At the r2SCAN+U level, Hf3WMo(PO4)6 (R3) shows a maximum local magnetic moment of 1.70 μ_B, a volume magnetization μ$_{0M}$ of 0.00 T and a ferromagnetic stabilization energy relative to the lowest competing magnetic order of -30 meV per magnetic atom.
At the DFT (r2SCAN) level, tetragonal Al$_3$Co$_5$ (I4/mmm, #139) shows a maximum local magnetic moment of 2.22 μ_B, a volume magnetization μ$_{0M}$ of 0.76 T, an unsigned degree of spin polarisation at E$_F$ of 97 % and a ferromagnetic stabilization energy relative to the lowest competing magnetic order of 61 meV per magnetic atom.
According to DFT (r2SCAN), monoclinic Co$_2$SeS$_3$ (Pm, #6) has a maximum local magnetic moment of 1.13 μ_B, a volume magnetization μ$_{0M}$ of 0.26 T, an unsigned degree of spin polarisation at E$_F$ of 100 % and a ferromagnetic stabilization energy relative to the lowest competing magnetic order of 53 meV per magnetic atom.
According to DFT (r2SCAN), rhombohedral Ni$_6$Co$_{14}$Fe$_3$B$_6$ (R$\bar{3}$m, #166) has a maximum local magnetic moment of 3.16 μ_B, a volume magnetization μ$_{0M}$ of 1.27 T, an unsigned degree of spin polarisation at E$_F$ of 39 % and a ferromagnetic stabilization energy relative to the lowest competing magnetic order of 41 meV per magnetic atom.
According to DFT (r2SCAN), rhombohedral W$_6$VO$_{12}$ (R$\bar{3}$, #148) (remark: the magnetic order is undecided) has a maximum local magnetic moment of 1.87 μ_B, a volume magnetization μ$_{0M}$ of 0.00 T and a ferromagnetic stabilization energy relative to the lowest competing magnetic order of -10 meV per magnetic atom.
At the r2SCAN+U level, tetragonal Ni$_2$La$_4$O$_9$ (P4$_2$/nnm, #134) (remark: the magnetic order is undecided) shows a maximum local magnetic moment of 1.21 μ_B, a volume magnetization μ$_{0M}$ of 0.12 T, an unsigned degree of spin polarisation at E$_F$ of 100 % and a ferromagnetic stabilization energy relative to the lowest competing magnetic order of 8 meV per magnetic atom.
According to DFT (r2SCAN), triclinic Ti$_5$Mn$_2$Mg$_3$N$_{10}$ (P$\bar{1}$, #2) has a maximum local magnetic moment of 3.88 μ_B, a volume magnetization μ$_{0M}$ of 0.00 T, an unsigned degree of spin polarisation at E$_F$ of 0.00 % and a ferromagnetic stabilization energy relative to the lowest competing magnetic order of -39 meV per magnetic atom.
According to DFT (r2SCAN), monoclinic Ti$_6$O$_{11}$ (C2/m, #12) (remark: the magnetic order is undecided) has a maximum local magnetic moment of 0.35 μ_B, a volume magnetization μ$_{0M}$ of 0.00 T, an unsigned degree of spin polarisation at E$_F$ of 0.00 % and a ferromagnetic stabilization energy relative to the lowest competing magnetic order of -2 meV per magnetic atom.
According to DFT (r2SCAN), triclinic TcSn$_2$La$_{12}$SrO$_{24}$ (P1, #1) (remark: the magnetic order is undecided) has a maximum local magnetic moment of 1.61 μ_B, a volume magnetization μ$_{0M}$ of 0.05 T and a ferromagnetic stabilization energy relative to the lowest competing magnetic order of 0.0 meV per magnetic atom.
According to DFT (r2SCAN), hexagonal Al$_3$Fe$_2$La (P6/mmm, #191) (remark: the magnetic order is undecided) has a maximum local magnetic moment of 2.70 μ_B, a volume magnetization μ$_{0M}$ of 0.60 T and an unsigned degree of spin polarisation at E$_F$ of 50 %.
At the DFT (r2SCAN) level, trigonal Sc$_{35}$GeN$_{32}$ (P3m1, #156) (remark: the magnetic order is undecided) shows a maximum local magnetic moment of 0.13 μ_B, a volume magnetization μ$_{0M}$ of 0.01 T and an unsigned degree of spin polarisation at E$_F$ of 7 %.
At the DFT (r2SCAN) level, rhombohedral ScYC (R3, #146) (remark: the magnetic order is undecided) shows a maximum local magnetic moment of 0.11 μ_B, a volume magnetization μ$_{0M}$ of 0.09 T and an unsigned degree of spin polarisation at E$_F$ of 21 %.
According to DFT (r2SCAN), tetragonal Sr$_3$Ge$_2$ (P4/mbm, #127) (remark: the magnetic order is undecided) has a maximum local magnetic moment of 0.05 μ_B, a volume magnetization μ$_{0M}$ of 0.02 T and an unsigned degree of spin polarisation at E$_F$ of 57 %.
According to r2SCAN+U, triclinic OsNi$_{21}$O$_{22}$ (P$\bar{1}$, #2) has a maximum local magnetic moment of 1.67 μ_B, a volume magnetization μ$_{0M}$ of 0.06 T and a ferromagnetic stabilization energy relative to the lowest competing magnetic order of -100 meV per magnetic atom.
According to DFT (r2SCAN), monoclinic FeNbAs$_4$ (Cm, #8) (remark: the magnetic order is undecided) has a maximum local magnetic moment of 2.82 μ_B, a volume magnetization μ$_{0M}$ of 0.30 T, an unsigned degree of spin polarisation at E$_F$ of 33 % and a ferromagnetic stabilization energy relative to the lowest competing magnetic order of 5 meV per magnetic atom.
At the r2SCAN+rVV10 level, tetragonal BiTi$_2$ (I4/mmm, #139) (remark: the magnetic order is undecided) shows a maximum local magnetic moment of 1.22 μ_B, a volume magnetization μ$_{0M}$ of 0.00 T, an unsigned degree of spin polarisation at E$_F$ of 0.00 % and a ferromagnetic stabilization energy relative to the lowest competing magnetic order of -47 meV per magnetic atom.